Computed values

Calculations on monoclinic In3 La3 Ru2 (C2/m) with r²SCAN yield an atomic volume of 25.8 Å³ per atom. Calculations on the (011) surface of TiTa2ON4 (Pmma) with r²SCAN yield a surface energy σ of 1.14 J m-2. Calculations on trigonal N4 Y3 Zr2(0001) (P$\bar{3}$m1) with r²SCAN+rVV10 yield a surface energy σ of 1.32 J m-2. Calculations on tetragonal Be4 Se1 Te3(114) (P$\bar{4}$m2) with r²SCAN yield an IP of 5.64 eV.